Computed values

We ran r2SCAN on the (11-20) face of ZnRh2Ba2 (R-3m, #166) (8.9 Å film) and found that its nearest-neighbor distance averaged over all atoms is 2.601 Å, its extent of the slab's atomic coordinates along the surface normal is 7.806 Å and its shortest interatomic contact is 2.541 Å.

When the (100) face of Mo4W5 (I4/mmm, #139) (14.1 Å film) is calculated with r2SCAN, the nearest-neighbor distance averaged over all atoms is 2.684 Å, the extent of the slab's atomic coordinates along the surface normal is 12.30 Å and the shortest interatomic contact is 2.624 Å.

When the (010) surface of MoPt5 (Cmmm) (11.8 Å film) is calculated with r2SCAN, the nearest-neighbor distance averaged over all atoms is 2.709 Å, the extent of the slab's atomic coordinates along the surface normal is 9.664 Å and the shortest interatomic contact is 2.687 Å.

We ran PBEsol on a slab model of the (0001) surface of W3Ti2 (about 9 Å thick ({111} on the underlying cubic axes), with Ta for the outermost Ti) and found that its nearest-neighbor distance averaged over all atoms is 2.624 Å, its distance between the outermost atomic planes is 7.854 Å and its substituent–host nearest-neighbor distance in the film is 2.605 Å.

When a (001) film of RbTiSe2 (about 8 Å thick (on the ordered crystal's own axes), with S for the outermost Se) is calculated with PBEsol, the nearest-neighbor distance averaged over all atoms is 2.573 Å, the distance between the outermost atomic planes is 6.413 Å and the substituent–host nearest-neighbor distance in the film is 2.159 Å.

We ran r2SCAN on the (100) face of Al9TaTi2 (C2/m, #12) (13.7 Å film) and found that its nearest-neighbor distance averaged over all atoms is 2.683 Å, its extent of the slab's atomic coordinates along the surface normal is 11.77 Å and its shortest interatomic contact is 2.633 Å.

When the (110) face of InAuMg (F-43m, #216) (11.4 Å film) is calculated with r2SCAN, the nearest-neighbor distance averaged over all atoms is 2.754 Å, the extent of the slab's atomic coordinates along the surface normal is 9.285 Å and the shortest interatomic contact is 2.725 Å.

When a slab model of the (10-10) surface of PbCuY (about 8 Å thick, with Au for the outermost Cu) is calculated with PBEsol, the nearest-neighbor distance averaged over all atoms is 2.836 Å, the distance between the outermost atomic planes is 6.937 Å and the substituent–host nearest-neighbor distance in the film is 2.869 Å.

When the (100) face of Hg5S2Se2Te (I-4m2, #119) (4.3 Å film) is calculated with r2SCAN, the nearest-neighbor distance averaged over all atoms is 2.564 Å, the extent of the slab's atomic coordinates along the surface normal is 3.346 Å and the shortest interatomic contact is 2.479 Å.

We ran r2SCAN on the (001) surface of Rb2CoF4 (I4/mmm) (13.7 Å film) and found that its nearest-neighbor distance averaged over all atoms is 2.260 Å, its extent of the slab's atomic coordinates along the surface normal is 10.82 Å and its shortest interatomic contact is 1.993 Å.

When the (10-10) face of GaAgSc (P-62m, #189) (19.2 Å film) is calculated with r2SCAN, the nearest-neighbor distance averaged over all atoms is 2.745 Å, the extent of the slab's atomic coordinates along the surface normal is 17.67 Å and the shortest interatomic contact is 2.661 Å.

When the (001) surface of PBr5 (Pbcm) (8.4 Å film) is calculated with PBEsol, the nearest-neighbor distance averaged over all atoms is 2.300 Å, the extent of the slab's atomic coordinates along the surface normal is 7.818 Å and the shortest interatomic contact is 2.191 Å.

When the (110) surface of half-Heusler TiIrAs (F-43m) (10.4 Å film) is calculated with r2SCAN, the nearest-neighbor distance averaged over all atoms is 2.487 Å, the extent of the slab's atomic coordinates along the surface normal is 8.586 Å and the shortest interatomic contact is 2.401 Å.

When the (11-20) face of Zn2HgMgTe4 (P3m1, #156) (6.6 Å film) is calculated with HSE06, the nearest-neighbor distance averaged over all atoms is 2.654 Å, the extent of the slab's atomic coordinates along the surface normal is 4.992 Å and the shortest interatomic contact is 2.583 Å.

When the (110) face of PdLa3 (Cmcm, #63) (7.3 Å film) is calculated with r2SCAN, the nearest-neighbor distance averaged over all atoms is 2.933 Å, the extent of the slab's atomic coordinates along the surface normal is 6.396 Å and the shortest interatomic contact is 2.882 Å.

When the (101) face of MnTa4Si (P4/mcc, #124) (3.9 Å film) is calculated with r2SCAN, the nearest-neighbor distance averaged over all atoms is 2.467 Å, the extent of the slab's atomic coordinates along the surface normal is 3.006 Å and the shortest interatomic contact is 2.252 Å.

We ran PBEsol on a (11-20) film of CaZrP2 (about 9 Å thick (on the ordered crystal's own axes), with Cd for the outermost Ca) and found that its nearest-neighbor distance averaged over all atoms is 2.580 Å, its distance between the outermost atomic planes is 7.865 Å and its substituent–host nearest-neighbor distance in the film is 2.571 Å.

When the (11-20) surface of CoNiSn4 (R-3m) (4.3 Å film) is calculated with r2SCAN, the nearest-neighbor distance averaged over all atoms is 2.583 Å, the extent of the slab's atomic coordinates along the surface normal is 2.202 Å and the shortest interatomic contact is 2.555 Å.

When the (100) face of YGe3 (Cmcm, #63) (4.0 Å film) is calculated with r2SCAN, the nearest-neighbor distance averaged over all atoms is 2.531 Å, the extent of the slab's atomic coordinates along the surface normal is 6.248 Å and the shortest interatomic contact is 2.410 Å.

We ran r2SCAN on the (110) face of Y2MgSe3 (I4/mmm, #139) (11.2 Å film) and found that its nearest-neighbor distance averaged over all atoms is 2.732 Å, its extent of the slab's atomic coordinates along the surface normal is 9.095 Å and its shortest interatomic contact is 2.605 Å.

When the (010) surface of LaZn2GaGe (Imm2) (4.3 Å film) is calculated with r2SCAN, the nearest-neighbor distance averaged over all atoms is 2.686 Å, the extent of the slab's atomic coordinates along the surface normal is 2.701 Å and the shortest interatomic contact is 2.539 Å.

We ran r2SCAN on the (100) face of AuYO (P4/nmm, #129) (3.8 Å film) and found that its nearest-neighbor distance averaged over all atoms is 2.470 Å, its extent of the slab's atomic coordinates along the surface normal is 3.046 Å and its shortest interatomic contact is 2.181 Å.

We ran PBEsol on a slab model of the (010) surface of WNb (about 11 Å thick ({100} on the underlying cubic axes), with Ta for the outermost W) and found that its nearest-neighbor distance averaged over all atoms is 2.694 Å, its distance between the outermost atomic planes is 9.553 Å and its substituent–host nearest-neighbor distance in the film is 2.647 Å.

When the (100) surface of Co2Pt (C2/m) (3.9 Å film) is calculated with PBEsol, the nearest-neighbor distance averaged over all atoms is 2.442 Å, the extent of the slab's atomic coordinates along the surface normal is 2.544 Å and the shortest interatomic contact is 2.408 Å.

When the (11-20) surface of PbRuTeO6 (P312) (10.5 Å film) is calculated with PBEsol, the nearest-neighbor distance averaged over all atoms is 1.937 Å, the extent of the slab's atomic coordinates along the surface normal is 10.43 Å and the shortest interatomic contact is 1.672 Å.

When a (10-10) film of V6Au (about 10 Å thick ({541} on the underlying cubic axes), with Nb for the outermost V) is calculated with PBEsol, the nearest-neighbor distance averaged over all atoms is 2.490 Å, the distance between the outermost atomic planes is 9.117 Å and the substituent–host nearest-neighbor distance in the film is 2.532 Å.

We ran HSE06+D3 on a nanosheet of InBiSb2Se6 (Cm, #8) (2 layers) and found that its nearest-neighbor distance averaged over all atoms is 2.747 Å, its distance between the outermost atomic planes is 16.47 Å and its average spacing between adjacent layers is 9.707 Å.

We ran HSE06 on the (11-20) face of CuNaBrI (P3m1, #156) (8.7 Å film) and found that its nearest-neighbor distance averaged over all atoms is 2.569 Å, its extent of the slab's atomic coordinates along the surface normal is 7.248 Å and its shortest interatomic contact is 2.394 Å.

We ran HSE06 on the (11-20) face of LuLi2KSb2 (P-3m1, #164) (4.6 Å film) and found that its nearest-neighbor distance averaged over all atoms is 2.953 Å, its extent of the slab's atomic coordinates along the surface normal is 3.969 Å and its shortest interatomic contact is 2.781 Å.

We ran r2SCAN on the (010) surface of Nb5Ge (Cmmm) (20.3 Å film) and found that its nearest-neighbor distance averaged over all atoms is 2.790 Å, its extent of the slab's atomic coordinates along the surface normal is 17.99 Å and its shortest interatomic contact is 2.752 Å.

When the (010) face of Sn2Au3Pd2 (C2/m, #12) (3.5 Å film) is calculated with PBEsol, the nearest-neighbor distance averaged over all atoms is 2.657 Å, the extent of the slab's atomic coordinates along the surface normal is 2.176 Å and the shortest interatomic contact is 2.582 Å.

When the (100) surface of Co3Ga (I4/mmm) (3.6 Å film) is calculated with r2SCAN, the nearest-neighbor distance averaged over all atoms is 2.478 Å, the extent of the slab's atomic coordinates along the surface normal is 1.960 Å and the shortest interatomic contact is 2.463 Å.